Calculated properties

formula  space group  system  method  remark  result
hexagonal WMo<sub>3</sub>S<sub>4</sub>Te<sub>4</sub>  No. 187  Br<sub>S</sub> (next to 3 Mo), 1 in 16  DFT-LDA  doubtful: it includes the strain energy of another functional's geometry  ΔE<sub>sub</sub> 1.02 eV
rhombohedral Nb<sub>3</sub>N<sub>2</sub>  No. 167  (10-11) surface, 8.7 Å film  TM  -  workfunction 3.35 eV
V<sub>2</sub>Mo  -  (110) slab, about 11 Å thick, with Si for the outermost V  r2SCAN meta-GGA  -  DOS within ~0.2 eV of E<sub>F</sub> 0.687 states/eV per atom
tetragonal MgZnSi<sub>2</sub>P<sub>4</sub>  No. 82  -  r2SCAN meta-GGA  -  unit-cell edge length a 5.528 angstrom; cell parameter along the c axis 10.42 angstrom
tetragonal Mg<sub>2</sub>Au<sub>2</sub>Ag  No. 127  (100) surface, 11.2 Å film  SevenNet-0 (machine-learned potential)  -  γ<sub>surf</sub> 0.86 J m⁻²
tetragonal Ba<sub>2</sub>Pd<sub>3</sub>AgSb<sub>4</sub>  No. 115  -  r2SCAN+SOC  -  DOS within ~0.4 eV of E<sub>F</sub> 0.436 states/eV per atom
triclinic Cu<sub>4</sub>Zn<sub>2</sub>Sn<sub>2</sub>CSe<sub>7</sub>  No. 1  close pair  r2SCAN meta-GGA  doubtful  defect pairing energy (negative when pairing is favourable) 0.070 eV
monoclinic TiS<sub>3</sub>  No. 11  Cr<sub>Ti</sub>, 1 in 8  rVV10  -  total magnetization of the cell 2 μ_B; maximum spin magnetic moment on a single atom 2.043 μ_B
orthorhombic Fe<sub>3</sub>Ni<sub>5</sub>  No. 65  Mo<sub>Fe</sub> (next to 4 Fe and 8 Ni), 1 in 12  DFT (PBEsol)  doubtful  ΔE<sub>sub</sub> 0.49 eV
tetragonal TaNb<sub>2</sub>Mn<sub>3</sub>  No. 123  -  PET-OMat-S (machine-learned potential)  -  volume per atom 14.4 Å³ per atom
monoclinic Mg<sub>2</sub>GaAl<sub>2</sub>  No. 10  (001) surface, 13.8 Å film  MS-B86bl  -  γ<sub>surf</sub> 0.99 J m⁻²
Cs2Li3Br5  C2/m  (010) surface, 4.3 Å film  HSE06 hybrid DFT  -  IP 7.29 eV